Computed values

Within PBE, cubic intermetallic Mn₃Be (space group Pm-3n) is found to have a density of 7.26 g/cm³, a decomposition energy (negative if stable) of -1 meV atom⁻¹, a cohesive energy of 3.96 eV atom⁻¹ and a density of states at the Fermi level of 0.80 per eV per atom. Within r2SCAN+U, tetragonal sodium manganese chloride Na₂MnCl₄ (space group P4₂/mmc) is found to have a heat of formation of -1.9 eV atom⁻¹.